crystal & theory & remark & ΔE_rxn (species adsorbed separately) [eV] \\
\hline
the reaction SiF(CH3)2* → SiFCH3* + CH3* on Mo(110) & RPBE//rev-vdW-DF2 & not checked against measurements & -0.12 \\